First-principles data

With PBE, we obtain for monoclinic RbLuAg8Sb4 in No. 12 an E_form of -0.13 eV atom⁻¹.
With r²SCAN+D4, we obtain for tetragonal LiBiO2 in No. 99 an E_form of -1.56 eV atom⁻¹.
Calculations on GaBN2 in R3m with MS2 yield an E_form of -0.39 eV atom⁻¹.
With PBEsol, we obtain for CuPt-ordered InGaAs2 in R3m an E_form of -0.25 eV atom⁻¹.
Calculations on monoclinic NaO3Cl in No. 11 with SevenNet-l3i5 (machine-learned potential) (remark: doubtful: it relaxed to a cell whose proportions differ from the given one's by over 8%) yield an E_form of -0.67 eV atom⁻¹. When NaO3Cl (P213) is measured, the formation enthalpy is -365.8 kJ/mol (298 K).
With PBEsol, we obtain for Hf5CN4 in R-3m an E_form of -1.79 eV atom⁻¹.
Calculations on monoclinic Ge5SnN8 in No. 6 with PBE yield an E_form of 0.10 eV atom⁻¹.
With PBEsol, we obtain for tetragonal MnFe2Ni9 in No. 123 (remark: doubtful: it includes the strain energy of another functional's geometry) an E_form of -0.08 eV atom⁻¹.
Calculations on monoclinic PbCdBr4 in No. 10 with PBE (remark: doubtful: it includes the strain energy of another functional's geometry) yield an E_form of -0.98 eV atom⁻¹.
With PET-OMat-S (machine-learned potential), we obtain for Li2La2Si2Ge in Cmc21 an E_form of -0.65 eV atom⁻¹.
Calculations on hexagonal SrSnSe3 in No. 186 with r²SCAN+rVV10 yield an E_form of -0.97 eV atom⁻¹.
Calculations on monoclinic SrSeS in No. 9 with r²SCAN yield an E_form of -1.58 eV atom⁻¹.
With rSCAN, we obtain for fluorite TiO2 in No. 225 an E_form of -3.12 eV atom⁻¹. In experiments on TiO2 (phase not stated), the formation enthalpy is -944.7 kJ/mol, or -3.264 eV/atom (298 K).
Calculations on monoclinic W2NbGeSi5 in No. 8 with PBEsol (remark: doubtful: it includes the strain energy of another functional's geometry) yield an E_form of -0.42 eV atom⁻¹.
With SCAN, we obtain for PbSi2N4 in Cc (remark: doubtful: it includes the strain energy of another functional's geometry) an E_form of -0.28 eV atom⁻¹.
With PBEsol, we obtain for tetragonal CsRbSn2Cl6 in No. 123 an E_form of -1.48 eV atom⁻¹.
Calculations on Cs2PtC2 in P-3m1 with r²SCAN+rVV10 yield an E_form of -0.20 eV atom⁻¹.
With r²SCAN, we obtain for rhombohedral Al2CTe in No. 160 an E_form of -0.06 eV atom⁻¹.
With PBEsol, we obtain for HfTaTi2O8 in Pmmm an E_form of -3.13 eV atom⁻¹.
Calculations on cubic SrRuO3 with LDA (remark: not the ground state; doubtful: it includes the strain energy of another functional's geometry) yield an E_form of -2.10 eV atom⁻¹.
Calculations on tetragonal Cd2ZrTiO4S2 in No. 107 with PBE (remark: doubtful: it includes the strain energy of another functional's geometry) yield an E_form of -1.85 eV atom⁻¹.
With r²SCAN, we obtain for rhombohedral In3GaH12 in No. 166 an E_form of 0.26 eV atom⁻¹.
With PBE, we obtain for trigonal CaCd3Zn2O6 in No. 156 an E_form of -1.41 eV atom⁻¹.
With PBE+D3(BJ), we obtain for monoclinic GaAlN2 in No. 6 (remark: doubtful: it includes the strain energy of another functional's geometry) an E_form of -0.94 eV atom⁻¹.